Calculated properties

With r²SCAN ΔSCF on r²SCAN+rVV10 geometries, we obtain for a surface Mg atom (bonded to 5 O, and to O of the adsorbate; 0.1 Å above the adsorbate-free surface's top heavy atom; one of 2 alike) beside intact adsorbed acetylacetone (enol) on MgO(100) (clean surface) (surface coverage 0.71 nm⁻²) (remark: its calibration, in a metal, may not carry over; at best metastable, as a reacted form is lower) an E_B(Mg 2p3/2) (adsorbate-free surface E_vac = 0, calibrated to one experimental line) of 53.72 eV.